DFT results

Si migration by the vacancy mechanism in MoP [P-6m2] (on Mo's site, paired with a vacancy of Mo) was studied in optB86b-vdW on r2SCAN geometries (remark: the same calculation in r2SCAN missed its lab check; a structure wasn't relaxed in its final electronic state), where its activation energy for diffusion with a frozen-in vacancy concentration equals 3.00 eV.

Within r²SCAN, vacancy-assisted W migration in cubic ruthenium monosilicide [#221] (on Ru's site, paired with a vacancy of Ru) (remark: this method missed its lab check; may not be converged with the cell's size) is found to have an activation energy for diffusion with a frozen-in vacancy concentration of 3.91 eV.

Within RPBE on r2SCAN geometries, vacancy-assisted Ca migration in trigonal tantalum hemicarbide [#164] (on Ta's site, paired with a vacancy of Ta) (remark: the same calculation in r2SCAN missed its lab check) is found to have an activation energy for diffusion with a frozen-in vacancy concentration of 2.75 eV.

Within PBEsol on r2SCAN geometries, vacancy-assisted Zn migration in tetragonal Ru₂Al₃ [#139] (on Al's site, paired with a vacancy of Al) (remark: the same calculation in r2SCAN missed its lab check; an upper bound) is found to have an activation energy for diffusion with a frozen-in vacancy concentration of 0.83 eV.

Vacancy-assisted Cd migration in cubic titanium carbide [#225] (on Ti's site, paired with a vacancy of Ti) was studied in PBEsol on r2SCAN geometries (remark: the same calculation in r2SCAN missed its lab check; a lower path may be missing), where its activation energy for diffusion with a frozen-in vacancy concentration equals 2.21 eV.

Vacancy-assisted Au migration in orthorhombic rhodium silicide [#62] (on Rh's site, paired with a vacancy of Rh, axes b < a < c) was studied in optB86b-vdW on r2SCAN geometries (remark: the same calculation in r2SCAN missed its lab check; an upper bound), where its activation energy for diffusion with a frozen-in vacancy concentration equals 2.63 eV.

Vacancy-assisted Mn migration in cubic rhodium aluminide [#221] (on Rh's site, paired with a vacancy of Rh) was studied in PBEsol on r2SCAN geometries (remark: the same calculation in r2SCAN missed its lab check; an upper bound), where its activation energy for diffusion with a frozen-in vacancy concentration equals 3.43 eV.

Within PBEsol on r2SCAN geometries, vacancy-assisted diffusion of substitutional Rh on N sites in tetragonal TiTaN₂ [#141] (an ordered alloy) (remark: the same calculation in r2SCAN missed its lab check) is found to have an activation energy for diffusion with a frozen-in vacancy concentration of 2.05 eV.

Within RPBE on r2SCAN geometries, vacancy-assisted Pt migration in cubic hafnium carbide [#225] (on C's site, paired with a vacancy of C) (remark: the same calculation in r2SCAN missed its lab check) is found to have an activation energy for diffusion with a frozen-in vacancy concentration of 3.47 eV.

Within PBEsol on r2SCAN geometries, vacancy-assisted Ni migration in hexagonal molybdenum monocarbide [#187] (on Mo's site, paired with a vacancy of Mo) (remark: the same calculation in r2SCAN missed its lab check) is found to have an activation energy for diffusion with a frozen-in vacancy concentration of 2.56 eV.

Vacancy-assisted Li migration in orthorhombic titanium disilicide [#63] (on Si's site, paired with a vacancy of Si, axes a < c < b) was studied in optB86b-vdW on r2SCAN geometries (remark: the same calculation in r2SCAN missed its lab check), where its activation energy for diffusion with a frozen-in vacancy concentration equals 0.79 eV.

Within optB86b-vdW on r2SCAN geometries, In migration by the vacancy mechanism in W2C [P-31m] (on W's site, paired with a vacancy of W) (remark: the same calculation in r2SCAN missed its lab check) is found to have an activation energy for diffusion with a frozen-in vacancy concentration of 2.71 eV.